At the r2SCAN level, GdInS2 (space group R-3m) shows a formation energy of -1.59 eV atom⁻¹.
According to MACE-MPA-0 (machine-learned potential), Mn₃Cu₅ intermetallic (space group P2/m, #10) has an average volume per atom of 12.9 Å^3/atom.
According to r2SCAN+SOC, Ba₃Mg₃In₂Ga intermetallic (space group P-62m, #189) (remark: doubtful) has a density of electronic states g(E) within roughly 0.2 eV on either side of the Fermi level of 0.893 states/eV per atom.
According to PBEsol, carbon dioxide (space group C2/m, #12) (remark: doubtful) has a harmonic average of the effective mass of holes over crystal directions of 1.993 m0.
At the SevenNet-0 (machine-learned potential) level, Ru₃Ag₂Ni₇ intermetallic (space group P3m1, #156) shows an average volume per atom of 12.8 Å^3/atom.
At the r2SCAN level, NiGaSi₂O₆ (space group R3, #146) (R3 atomic arrangement with 46% mixed pairs) shows a density of electronic states g(E) within roughly 0.4 eV on either side of the Fermi level of 0.262 states/eV per atom, a degree of spin polarisation around E_F of -86.98 % and a largest single-site spin moment (m_max) of 1.384 Bohr magnetons.
According to PBEsol, the thallium uranium fluoride TlUF₆ (space group R-3, #148) has a bulk modulus K of 16 GPa.
According to SOGGA, C₄H₈N₁₀O₈ (space group P-1, #2) (pressure: 2 GPa) (remark: doubtful) has an electron effective mass of 4.51 m0.
According to r2SCAN, MnCo₂Al₅ intermetallic (space group I4/mmm, #139) has a magnetization M of 0.21 μB per atom.
According to r2SCAN, wolfram (space group Fd-3m, #227) (ε_biax = +2.25% in the (001) plane, all other strains zero) has a density of electronic states g(E) within roughly 0.2 eV on either side of the Fermi level of 1.405 states/eV per atom, a ΔE vs. the undeformed cell of 29.63 meV atom⁻¹ and a half-trace of the in-plane stress tensor (compression negative) of 12.16 GPa.
At the WC level, Ru3Ge (space group Fm-3m) shows a formation energy of 0.18 eV atom⁻¹.
According to PBEsol, the titanium aluminum tantalum oxide TiAlTa₂O₈ (space group I-4, #82) (constrained to the YAlTa₂O₈ lattice) has a magnetization M of 0.08 μB per atom.